compound & symmetry & theory & result \\
\hline
MgTi$_2$VO$_6$ & R3, no. 146 & r2SCAN+U shifted to the HSE06 gap & long-wavelength limit of the optical refractive index n$_∞$ 2.59; electronic dielectric constant 6.72; refractive index n (λ = 589 nm) 2.40; long-wavelength Δn 0.221; birefringence (λ = 589 nm) 0.589; direct absorption onset at α = 1 μm⁻¹ 1.65 eV \\
Rb$_2$CeCuF$_8$ & P$\bar{1}$, no. 2 & r2SCAN shifted to the HSE06 gap & long-wavelength limit of the optical refractive index n$_∞$ 1.57; electronic dielectric constant 2.48; refractive index n (λ = 589 nm) 1.61; long-wavelength Δn 0.080; birefringence (λ = 589 nm) 0.115; Abbe no. 18 \\
Rb2Np3HfO12 & R-3m & r2SCAN shifted to the HSE06 gap & long-wavelength limit of the optical refractive index n$_∞$ 1.99; electronic dielectric constant 3.97; refractive index n (λ = 589 nm) 2.06; long-wavelength Δn 0.008; birefringence (λ = 589 nm) 0.022; Abbe no. 21 \\
Mg$_2$InNbN$_4$ & Pmn2$_1$, no. 31 & r2SCAN shifted to the HSE06 gap & long-wavelength limit of the optical refractive index n$_∞$ 2.32; electronic dielectric constant 5.36; refractive index n (λ = 589 nm) 2.41; long-wavelength Δn 0.079; birefringence (λ = 589 nm) 0.098; Abbe no. 20 \\
LaAgSe2 & P212121 & r2SCAN+rVV10 shifted to the HSE06 gap & long-wavelength limit of the optical refractive index n$_∞$ 2.69; electronic dielectric constant 7.22; refractive index n (λ = 589 nm) 2.97; long-wavelength Δn 0.119; birefringence (λ = 589 nm) 0.155; direct absorption onset at α = 1 μm⁻¹ 2.68 eV \\
CaNi$_2$(P$_2$O$_7$)$_2$ & P1, no. 1 & r2SCAN+U shifted to the HSE06 gap & long-wavelength limit of the optical refractive index n$_∞$ 2.29; electronic dielectric constant 5.26; refractive index n (λ = 589 nm) 1.58; long-wavelength Δn 1.130; birefringence (λ = 589 nm) 0.827; direct absorption onset at α = 1 μm⁻¹ 1.12 eV \\
strontium thorium plutonium nitride Sr3Th2PuN6 & C2/m & r2SCAN shifted to the HSE06 gap & long-wavelength limit of the optical refractive index n$_∞$ 2.67; electronic dielectric constant 7.11; refractive index n (λ = 589 nm) 2.82; long-wavelength Δn 0.285; birefringence (λ = 589 nm) 0.398; direct absorption onset at α = 1 μm⁻¹ 1.44 eV \\
TlBiCuCl6 & C2 & r2SCAN+rVV10 shifted to the HSE06 gap & long-wavelength limit of the optical refractive index n$_∞$ 2.01; electronic dielectric constant 4.03; refractive index n (λ = 589 nm) 2.29; long-wavelength Δn 0.154; birefringence (λ = 589 nm) 0.460; direct absorption onset at α = 1 μm⁻¹ 2.23 eV \\